First-principles data

r2SCAN+rVV10 run on silicon (110), monolayer hydrogen-terminated (one H per top Si atom), after 9.6 H per nm² are replaced by bromine, removal of one surface atom as SiBr2(g), simulation cell with a 1.25 nm² cross-section parallel to the surface (remark: not checked against measurements; a rebuilt layer, which a real surface needn't reach; an upper bound) finished: removal energy at the easiest site found, with any ligands taken from the surface = 4.15 eV
B3LYP-D4/C-PCM run on first transition state in the aqueous cleavage of the Hf-N bond of Hf(OH)3-NH2 (a cluster model of the oxidised surface of a nitride of Hf) by HCl, 3 further explicit waters, etchant at 1 mol/L, its parts already together, a path on which the metal first binds the new group; at this point: Hf-Cl forms finished: Hf–N_LG distance (LG: leaving group) = 2.328 Å, modulus of the imaginary frequency ωi = 53 cm^-1, length of the forming Hf–Cl bond = 3.405 Å, angle between the forming bond and the leaving-group bond = 67 degrees
r2SCAN+rVV10//rev-vdW-DF2 run on Mo(CO)2_ads → Mo(CO)_ads + CO_ads on Mo2N(001) (β phase, Mo/N surface termination) (remark: this method puts whole depositions too far uphill; the surface itself rearranges) finished: ΔrE for separately adsorbed species = 0.93 eV
DFT (r2SCAN) run on Rh self-diffusion along the coincidence interface of Rh(111) with TiN(001), 16:11 lattice match, 4.3° rotation, strains of 2.4% and -0.8% in TiN (remark: this method missed its lab check; an idealized interface) finished: energy of formation of a Rh vacancy = 1.10 eV, self-interstitial formation energy in Rh = 3.91 eV
B3LYP-D4/C-PCM run on first transition state in the aqueous cleavage of the Si-O bond of Si(NHSiH3)(OSiH3)(OH)-OSiH3 (a cluster model of silicon oxynitride) by HF, 3 further explicit waters, etchant at 1 mol/L, associative path; at this point: Si-F forms finished: Si–O_LG distance (LG: leaving group) = 1.647 Å, modulus of the imaginary frequency ωi = 157 cm^-1, length of the forming Si–F bond = 2.236 Å, angle between the forming bond and the leaving-group bond = 82 degrees
r2SCAN+rVV10 run on H2O adsorbed on bare bixbyite In2O3(111), coverage 0.56 per nm², intact finished: adsorption energy E_ads (negative = exothermic) = -1.00 eV
DFT (r2SCAN) run on low-density a-InGaZnO4 (ρ = 4.75 g/cm³), In atom (bonded to 4 O; to 5 O without the defect; 2.51 Å from the defect) at an O vacancy holding one H (charge +1; as H on metal; the missing O was bonded to 2 In and 1 Zn; nearest metals In at 2.1 Å, Zn at 2.5 Å, In at 2.6 Å, Zn at 2.9 Å and Zn at 3.7 Å) (remark: such values missed their lab check, which had only other elements; a learned potential made the glass) finished: C_Q(¹¹⁵In) = -332 MHz, electric-field-gradient (EFG) asymmetry η = 0.80
scalar-relativistic LDA run on an isolated pair of neutral Sn and Os atoms, lowest electronic state found, spin-unrestricted (remark: unlike r2SCAN's) finished: N↑ − N↓ at 0.45 Å separation = 2